Ac2 I2 Sn1 (space group R-3m, No. 166); r2SCAN+rVV10; cell volume per atom: 44 Å3/atom
GaN (gallium(III) nitride), phosphorus–carbon complex (P<sub>N</sub>–C<sub>Ga</sub>); hybrid DFT (HSE06) (remark: C_Ga–P_N can rearrange into a lower defect); metastable (+4/+3) transition level above the valence band: 0.07 eV; metastable (+4/+3) transition level below the conduction band: 3.12 eV; metastable (+3/+2) triple donor level above the valence band: 0.73 eV; metastable (+3/+2) triple donor level below the conduction band: 2.47 eV
CdZn3Te4 (space group P-43m), (110) surface, ending in Te over 2 Zn and, on the other side, ending in CdZnTe2 over Te; r2SCAN+rVV10; surface energy γ̄ (mean of top and bottom surfaces): 0.41 J m⁻²; average isotropic surface stress (positive = tensile): 0.3 N/m
BaSb<sub>2</sub>F<sub>12</sub> (barium hexafluoroantimonate) (space group P-1, No. 2), sulfur replacing fluorine (S<sub>F</sub>), Wyckoff position 2i (0.24, 0.4, 0.55); r2SCAN+rVV10 with HSE06 band edges (remark: further charges may be stable); (0/-1) acceptor level above the valence band: 5.79 eV; (0/-1) acceptor level below the conduction band: 1.60 eV
monoclinic hafnia, strontium–scandium complex (Sr<sub>Hf</sub>–Sc<sub>Hf</sub>); hybrid DFT (HSE06) (remark: shallow levels aren't counted); minimum stable charge: -3 e
Ag1 O5 Te1 V1 (space group P2<sub>1</sub>/c, No. 14), (001) surface plane, top layer half a layer of O, then Te, Ag, O, O, O, V, half a layer of O and 2 O; DFT (r2SCAN); γ<sub>surf</sub>: 0.5 J m⁻²
Ga4AlSb5 (space group R3m), interstitial Sb; r2SCAN+rVV10 with HSE06 band edges; zero-phonon line for electron capture in charge state 0: 0.52 eV; Franck–Condon shift for electron capture at charge 0: 0.31 eV
Be2GeSiAs4 (space group I-4), Ce on Ge's site; r2SCAN with HSE06 band edges; no. of unpaired electrons for defect charge 0: 0.00; no. of unpaired electrons for defect charge -1: 1